Calculated properties

orthorhombic Sb1 Sc1 Zn1 Zr5 in #71 was studied in r2SCAN+rVV10, where its shear modulus equals 50 GPa and its Young's modulus equals 128 GPa. A (10-11)-oriented surface of hexagonal Hf5 Sn3 in #193 was studied in r2SCAN, where its surface energy equals 1.7 J/m². trigonal Lu2 O2 Se1 in #164 was studied in r2SCAN+rVV10, where its net magnetic moment equals 0.0 μB per atom. Within r2SCAN, a (1 3 0)-oriented surface of orthorhombic Ag3 Ba2 Na1 Te9 Y3 in #63 is found to have a surface energy of 0.4 J/m². Within the study of a defect (r2SCAN, against HSE06's band edges, with one trapped carrier's self-interaction removed), substitutional As on the Se site in monoclinic Cd2 Se3 Zn1 in #9 is found to have a defect's formation energy in mid-gap, under the growth that favours it of 0.92 eV. Cs4Li4CrMo3O16 in P-43m was studied in r2SCAN, where its electronic permittivity by r2SCAN equals 2.53. Within r2SCAN, a (1 5 1)-oriented surface of orthorhombic Au4 Pd5 Sn1 in #65 is found to have a surface energy of 1.2 J/m². Within r2SCAN, cubic As7 Mg6 Ni16 in #225 is found to have a density of 7.16 g/cm³, an energy above competing phases of 8 meV/atom, a cohesive energy of 3.96 eV/atom and a states at Fermi level of 0.42 per eV per atom. Within r2SCAN, hexagonal Ba1 Ir2 Zn3 in #191 is found to have a volume of 19 Å³ per atom. tetragonal As8 Ge3 Mg4 Ti1 in #81 was studied in r2SCAN, where its formation energy equals -0.4 eV per atom. tetragonal B2 C2 Lu1 in #127 was studied in r2SCAN, where its formation energy equals -0.5 eV per atom. Within r2SCAN, rhombohedral B2 Hf4 In1 N1 Pb1 Tl1 in #160 is found to have a shear modulus of 76 GPa and a Young's modulus of 185 GPa. Within r2SCAN, tetragonal C19 Hf26 Mo2 N13 Ta4 in #123 is found to have a volume of 12 Å³ per atom. Within r2SCAN, YRh2In in Fm-3m is found to have a net magnetic moment of 0.0 μB per atom. FeInTeO6 in P321 was studied in r2SCAN+rVV10, where its volume equals 11 Å³ per atom. Ba2Ge5Si3O18 in P-6 was studied in HSE06, where its computed band gap equals 5.3 eV.